Computed values

Ir4 Mg3 W1 [P4/mmm] was studied in DFT-r2SCAN, where its Drude plasma frequency equals 2.56 eV, its root-mean-square Fermi velocity equals 4.78 ×10⁵ m/s, its λ × ρ$_0$ equals 43.1 ×10⁻¹⁶ Ω m², its lowest free-carrier plasma energy equals 2.53 eV, its ħω_p (max) equals 2.60 eV and its electrical resistivity times electron mean free path (ρ·λ) for transport along the best axis equals 40.7 ×10⁻¹⁶ Ω m².
Within DFT-r2SCAN, Ag2 Al3 Au8 [Cmmm] is found to have a Drude plasma frequency of 6.22 eV, a root-mean-square Fermi velocity of 9.82 ×10⁵ m/s, a λ × ρ$_0$ of 13.3 ×10⁻¹⁶ Ω m², a lowest free-carrier plasma energy of 5.62 eV, a ħω_p (max) of 7.15 eV and an electrical resistivity times electron mean free path (ρ·λ) for transport along the best axis of 10.4 ×10⁻¹⁶ Ω m².
Al1 Pt1 Sr1 [P2$_1$3] was studied in DFT-r2SCAN, where its Drude plasma frequency equals 3.76 eV, its root-mean-square Fermi velocity equals 5.87 ×10⁵ m/s and its λ × ρ$_0$ equals 22.6 ×10⁻¹⁶ Ω m².
Within DFT-r2SCAN, B6 Eu1 O12 Ra2 [R$\bar{3}$] is found to have a Drude plasma frequency of 0.33 eV, a root-mean-square Fermi velocity of 1.39 ×10⁵ m/s, a lowest free-carrier plasma energy of 0.31 eV, a ħω_p (max) of 0.38 eV, an electrical resistivity times electron mean free path (ρ·λ) for transport along the best axis of 965 ×10⁻¹⁶ Ω m² and a charge-current spin polarization P$_j$ of 61 %.
Within DFT-r2SCAN, Sc4Ag3Al [P4/mmm] is found to have a Drude plasma frequency of 3.96 eV, a root-mean-square Fermi velocity of 4.29 ×10⁵ m/s, a λ × ρ$_0$ of 14.3 ×10⁻¹⁶ Ω m², a lowest free-carrier plasma energy of 2.85 eV, a ħω_p (max) of 4.41 eV and an electrical resistivity times electron mean free path (ρ·λ) for transport along the best axis of 11.9 ×10⁻¹⁶ Ω m².
As1 Sn1 Te3 [R3m] was studied in r²SCAN+rVV10, where its Drude plasma frequency equals 3.34 eV, its root-mean-square Fermi velocity equals 5.39 ×10⁵ m/s, its λ × ρ$_0$ equals 25.0 ×10⁻¹⁶ Ω m², its lowest free-carrier plasma energy equals 3.16 eV, its ħω_p (max) equals 3.43 eV and its electrical resistivity times electron mean free path (ρ·λ) for transport along the best axis equals 24.3 ×10⁻¹⁶ Ω m².
Hf$_2$CS MAX phase was studied in DFT-r2SCAN, where its Drude plasma frequency equals 3.44 eV, its root-mean-square Fermi velocity equals 6.86 ×10⁵ m/s, its λ × ρ$_0$ equals 30.2 ×10⁻¹⁶ Ω m², its lowest free-carrier plasma energy equals 2.80 eV, its ħω_p (max) equals 3.72 eV and its electrical resistivity times electron mean free path (ρ·λ) for transport along the best axis equals 25.8 ×10⁻¹⁶ Ω m².
C4 Hf6 P1 [Cmcm] was studied in DFT-r2SCAN, where its Drude plasma frequency equals 2.61 eV, its root-mean-square Fermi velocity equals 4.81 ×10⁵ m/s, its λ × ρ$_0$ equals 36.7 ×10⁻¹⁶ Ω m², its lowest free-carrier plasma energy equals 1.41 eV, its ħω_p (max) equals 3.14 eV and its electrical resistivity times electron mean free path (ρ·λ) for transport along the best axis equals 27.0 ×10⁻¹⁶ Ω m².
Within DFT-r2SCAN, Ag5 Cu1 [C2/m] is found to have a Drude plasma frequency of 8.62 eV, a root-mean-square Fermi velocity of 13.3 ×10⁵ m/s, a λ × ρ$_0$ of 9.05 ×10⁻¹⁶ Ω m², a lowest free-carrier plasma energy of 8.45 eV, a ħω_p (max) of 8.80 eV and an electrical resistivity times electron mean free path (ρ·λ) for transport along the best axis of 8.83 ×10⁻¹⁶ Ω m².
Within DFT-r2SCAN, Rh2 Sn3 Y3 [Cmcm] is found to have a Drude plasma frequency of 2.85 eV, a root-mean-square Fermi velocity of 3.66 ×10⁵ m/s, a λ × ρ$_0$ of 24.5 ×10⁻¹⁶ Ω m², a lowest free-carrier plasma energy of 2.21 eV, a ħω_p (max) of 3.76 eV and an electrical resistivity times electron mean free path (ρ·λ) for transport along the best axis of 16.2 ×10⁻¹⁶ Ω m².
Ca1 Cu1 In1 [P$\bar{6}$2m] was studied in DFT-r2SCAN, where its Drude plasma frequency equals 5.08 eV, its root-mean-square Fermi velocity equals 6.52 ×10⁵ m/s, its λ × ρ$_0$ equals 13.8 ×10⁻¹⁶ Ω m², its lowest free-carrier plasma energy equals 4.60 eV, its ħω_p (max) equals 5.93 eV and its electrical resistivity times electron mean free path (ρ·λ) for transport along the best axis equals 10.2 ×10⁻¹⁶ Ω m².
Ag7 Se3 Te1 [Cm] was studied in DFT-r2SCAN, where its Drude plasma frequency equals 2.19 eV, its root-mean-square Fermi velocity equals 2.80 ×10⁵ m/s, its λ × ρ$_0$ equals 31.4 ×10⁻¹⁶ Ω m², its lowest free-carrier plasma energy equals 2.11 eV, its ħω_p (max) equals 2.30 eV and its electrical resistivity times electron mean free path (ρ·λ) for transport along the best axis equals 29.5 ×10⁻¹⁶ Ω m².